Calculated properties

Calculations on Ca3Al2P4 (C2/c) with HSE06 hybrid DFT yield a calculated smallest direct band-gap energy E_g,dir of 1.93 eV and a bandgap calculated with spin–orbit coupling (SOC) of 1.93 eV. With HSE06 hybrid DFT, we obtain for GaNbO4 (Pnc2) a calculated smallest direct band-gap energy E_g,dir of 4.80 eV and a bandgap calculated with spin–orbit coupling (SOC) of 4.67 eV. With HSE06 hybrid DFT, we obtain for TaOI2 (C2/m) a calculated smallest direct band-gap energy E_g,dir of 1.86 eV, a bandgap calculated with spin–orbit coupling (SOC) of 1.63 eV and a calculated direct gap E_g,dir with spin-orbit coupling included of 1.78 eV. With HSE06 hybrid DFT, we obtain for NaCoNp2O8 (Cmmm) a calculated smallest direct band-gap energy E_g,dir of 2.36 eV. With r2SCAN+rVV10, we obtain for Sr8AgBi5 (I-4) a calculated smallest direct band-gap energy E_g,dir of 1.09 eV and a bandgap calculated with spin–orbit coupling (SOC) of 0.64 eV. Calculations on HfTiPd2Sn2 (Pm) with HSE06 hybrid DFT yield a calculated smallest direct band-gap energy E_g,dir of 0.67 eV, a bandgap calculated with spin–orbit coupling (SOC) of 0.64 eV and a calculated direct gap E_g,dir with spin-orbit coupling included of 0.66 eV. With HSE06 hybrid DFT, we obtain for K3PrNd2S6 (C2/m) (remark: 4f levels left out) a calculated smallest direct band-gap energy E_g,dir of 3.44 eV. With HSE06 hybrid DFT, we obtain for Rb2LiLuF6 (Fm-3m) a calculated smallest direct band-gap energy E_g,dir of 9.21 eV, a bandgap calculated with spin–orbit coupling (SOC) of 9.06 eV and a calculated direct gap E_g,dir with spin-orbit coupling included of 9.06 eV. With HSE06 hybrid DFT, we obtain for Sm2TmIn3Se6 (C2/m) (remark: 4f levels left out) a calculated smallest direct band-gap energy E_g,dir of 1.61 eV. With HSE06 hybrid DFT, we obtain for InCmSe2 (R-3m) a calculated smallest direct band-gap energy E_g,dir of 1.24 eV and a bandgap calculated with spin–orbit coupling (SOC) of 1.19 eV. With HSE06 hybrid DFT, we obtain for SrCa2ZnO4 (Cmcm) a calculated smallest direct band-gap energy E_g,dir of 4.63 eV and a bandgap calculated with spin–orbit coupling (SOC) of 4.63 eV. Calculations on (O2)PdF5 (P1) with HSE06 hybrid DFT yield a calculated smallest direct band-gap energy E_g,dir of 1.65 eV. With HSE06 hybrid DFT, we obtain for BiClF2 (Cmcm) a calculated smallest direct band-gap energy E_g,dir of 4.63 eV, a bandgap calculated with spin–orbit coupling (SOC) of 3.78 eV and a calculated direct gap E_g,dir with spin-orbit coupling included of 3.85 eV. With HSE06 hybrid DFT, we obtain for Rb3KCl4 (Pm-3m) a calculated smallest direct band-gap energy E_g,dir of 6.37 eV and a bandgap calculated with spin–orbit coupling (SOC) of 6.33 eV. With HSE06 hybrid DFT, we obtain for PbIn2F4 (I4/mmm) a calculated smallest direct band-gap energy E_g,dir of 2.58 eV, a bandgap calculated with spin–orbit coupling (SOC) of 1.15 eV and a calculated direct gap E_g,dir with spin-orbit coupling included of 2.53 eV. With HSE06 hybrid DFT, we obtain for Rb2AcUS4 (P2/m) a calculated smallest direct band-gap energy E_g,dir of 1.00 eV.